compound; symmetry; method; B0 [GPa]
Al4 Sc3 Si2; P6̄2m, hexagonal; r2SCAN meta-GGA; 97
Ge1 S4 Sr3; Pmm2, orthorhombic; r²SCAN+rVV10; 51
Ca8 Ga1 Zn2; C2/m, monoclinic; r2SCAN meta-GGA; 25
Ag2 La3 Si4 Zn2; Immm, orthorhombic; r2SCAN meta-GGA; 85
Bi6MgO7(PO4)2; C2; r2SCAN meta-GGA; 54
Co1 P1 Zr2; Amm2, orthorhombic; r2SCAN meta-GGA; 148
Al2 C1 Ca1 Fe2; P4/mmm, tetragonal; r2SCAN meta-GGA; 101
ScGa2AlO6; C2/c; r2SCAN meta-GGA; 184